Calculated properties

Lu3InAl4O12 (R3)
functional: PBEsol
hole eff. mass (directional harmonic avg.): 1.952 mₑ
formation energy referenced to the R3c phases of LuAlO$_3$ and InAlO$_3$: 5.867 meV/atom

Cr$_3$Te$_4$ (#12)
functional: SevenNet-0 (machine-learned potential)
mean atomic volume: 24.7 Å³ per atom

AlInO$_6$Zn$_3$ (#160), thallium-for-zinc substitution ($\mathrm{Tl_{Zn}}$) (site 1 of 3), 1 in 12
functional: PBEsol0
theoretical largest eigenvalue gap in the neighborhood of the Fermi level: 1.823 eV
theoretical HOMO-LUMO gap: 0.000 eV

Al$_2$GaInSe$_4$, ultrathin sheet
functional: AM05
conduction-band effective mass: 0.47 mₑ

C$_2$N$_2$NbTa$_7$ (#6)
functional: MS2
density of electronic states g(E) within roughly 0.4 eV on either side of the Fermi level: 0.364 states/eV per atom

Na2HF (P4/mmm), (110) surface, 7.0 Å film
functional: HSE06@PBE
ionisation energy: 5.30 eV

cinnabar-type HgTe, (10$\bar{1}$0) facet, 9.6 Å film
functional: HSE06@PBE
CBM depth below vacuum: 3.93 eV
experimental value: HgTe (F-43m): electron affinity 5.5 eV

NbO$_5$Ta (#31), nitrogen-for-oxygen substitution ($\mathrm{N_{O}}$) (next to 2 Ta), 5% N
functional: LDA
net spin magnetisation per cell: 0.999 Bohr magnetons
max. atomic spin moment m$_s$: 0.498 Bohr magnetons

AlGaInP$_3$ (#8), neutral aluminum-on-phosphorus antisite defect ($\mathrm{Al_{P}}$) (next to 2 Al, 1 Ga and 1 In), 36-atom cell
functional: PBE
avg. 1NN radial relaxation around the defect (+ outward, − inward): 0.128 angstrom
largest displacement of a host atom: 0.192 angstrom

thortveitite-type In2Ge2O7 (C2/m), (110) surface, 10.5 Å film
functional: HSE06@PBE
theoretical bandgap: 3.44 eV
experimental value: bulk In2Ge2O7 (C2/m): band gap 4.43 eV

O$_{12}$Se$_4$SnTi (#2)
functional: r²SCAN+rVV10
remark: doubtful: it includes the strain energy of another functional's geometry
formation energy referenced to the P21/c phases of SnSe$_2$O$_6$ and TiSe$_2$O$_6$: -0.929 meV/atom

NbP$_2$Ta (#187)
functional: rSCAN
density of electronic states g(E) within roughly 0.4 eV on either side of the Fermi level: 0.208 states/eV per atom

As$_2$N$_5$P (#8)
functional: PBEsol
mass density: 4.914 g cm⁻³
average nearest-neighbor distance ⟨d$_{NN}$⟩: 1.768 angstrom
unit-cell edge length a: 14.21 angstrom
lattice parameter b: 2.760 angstrom
unit-cell parameter c: 4.547 angstrom
β angle of the conventional unit cell: 108.1 °

B2 AuY, (110) facet, 5.1 Å film
functional: PBE
average nearest-neighbor distance ⟨d$_{NN}$⟩: 2.928 angstrom
extent of the slab's atomic coordinates along the surface normal: 2.527 angstrom
shortest interatomic contact: 2.928 angstrom

L12 Ni3Fe (Pm-3m), (111) surface, 8.2 Å film
functional: PBE
WF: 4.98 eV

AlAs, neutral arsenic self-interstitial ($\mathrm{As_{i}}$), 54-atom cell, As-rich
functional: PBEsol
remark: doubtful: it includes the strain energy of another functional's geometry
energy of formation: 3.11 eV